IrSi2Zr2 (#71) by r2SCAN → imaginary part of the dielectric constant due to interband transitions at 0.5 eV 45, imaginary part of the dielectric constant due to interband transitions at 0.75 eV 34, imaginary part of the dielectric constant due to interband transitions at 1 eV 35, imaginary part of the dielectric constant due to interband transitions at 1.25 eV 33, imaginary part of the dielectric constant due to interband transitions at 1.5 eV 26, imaginary part of the dielectric constant due to interband transitions at 2 eV 17
C14H17N5OS2Zn (#2) by r²SCAN+rVV10 → electron DOS effective mass 18 m₀, 300 K effective density of conduction-band states N_C 1.9e+21 cm^-3, spacing of the two lowest CBs 0.01 eV, valence-band hole effective mass 14 m₀, hole DOS mass m_dh 11 m₀, effective density of states in the valence band at 300 K 8.6e+20 cm^-3
F6Na2Re (#136) by r2SCAN → electric field gradient (EFG) V_zz at sodium nuclei 0.49 ×10²¹ V/m², Na quadrupolar asymmetry parameter η_Q 0.70, absolute value of eQV_zz/h at the sodium nucleus 1.24 MHz, maximum sodium nuclear quadrupole resonance (NQR) frequency 0.669 MHz, electric field gradient (EFG) V_zz at rhenium nuclei 7.25 ×10²¹ V/m², Re quadrupolar asymmetry parameter η_Q 0.47
Mg2ScSn (#123) by r2SCAN → real dielectric function ε_1(633 nm) 6.5, imaginary permittivity ε″ at 633 nm 17
F4FeH (#15) by r²SCAN+U+rVV10 → average QTAIM charge of Fe 2.16 e, average QTAIM charge of H 0.75 e, average QTAIM charge of F -0.73 e
Co4InY (#216) by r2SCAN → electric field gradient (EFG) V_zz at yttrium nuclei 0.00 ×10²¹ V/m², electric field gradient (EFG) V_zz at cobalt nuclei -2.01 ×10²¹ V/m², Co quadrupolar asymmetry parameter η_Q 0.00, absolute value of eQV_zz/h at the cobalt nucleus 20.4 MHz, maximum cobalt nuclear quadrupole resonance (NQR) frequency 4.37 MHz, electric field gradient (EFG) V_zz at indium nuclei 0.00 ×10²¹ V/m²
Cl6CsPuTl2 (#14) by r²SCAN+U → saturation magnetization 0.16 T
Au2Mg3PdSc3 (#189) by r2SCAN → plasma energy 3.86 eV, r.m.s. Fermi speed 3.59 ×10⁵ m/s, resistivity–mean free path product (ρλ) 13.0 ×10⁻¹⁶ Ω m², minimum plasma frequency 3.28 eV, highest plasma frequency ω_p in any direction 4.82 eV, ρ × λ (best axis) 7.91 ×10⁻¹⁶ Ω m²
La2Ni5Si4 (#69) by r2SCAN → Fermi-level density of states 0.70 per eV per atom
F6Fr2HgRb (#225) by r2SCAN → abs(m_spin) on Hg (SOC) 0.33 μ_B, total spin magnetic moment with spin-orbit coupling 0.98 μB per formula unit
CrP4O11 (P21/c) by r²SCAN+U → shortest P–O distance 1.45 Å, shortest Cr–O distance 2.03 Å
CsS3Ta (#186) by r²SCAN+rVV10 → distance to the convex hull 13 meV/atom, energy of cohesion 5.03 eV atom⁻¹, calculated density 4.95 g/cc, spin-orbit-corrected formation energy per atom -1.360 eV atom⁻¹
HfMn3Rh4 (#229) by r2SCAN → electric field gradient (EFG) V_zz at hafnium nuclei 0.00 ×10²¹ V/m², electric field gradient (EFG) V_zz at manganese nuclei 0.35 ×10²¹ V/m², Mn quadrupolar asymmetry parameter η_Q 0.00, absolute value of eQV_zz/h at the manganese nucleus 2.79 MHz, maximum manganese nuclear quadrupole resonance (NQR) frequency 0.837 MHz, electric field gradient (EFG) V_zz at rhodium nuclei 6.77 ×10²¹ V/m²
O16Ti3V5 (#8) by r²SCAN+U → effective mass of holes in the b direction 4.1 m₀, effective hole mass m_h parallel to [101] 9.2 m₀, hole effective mass m_h* at 6° to the [10−1] axis 34 m₀
Cs3F7Hf (#8) by r²SCAN shifted to the HSE06 gap → static refractive index n(0) 1.50, high-frequency dielectric constant ε_∞ 2.26, n(589 nm) 1.51, long-wavelength birefringence 0.002, optical birefringence at 589 nm 0.002, Abbe number (ν_d) 86
Ba2PPtRu (#129) by r²SCAN+rVV10 → calculated electronic band gap E_g with SOC included 0.00 eV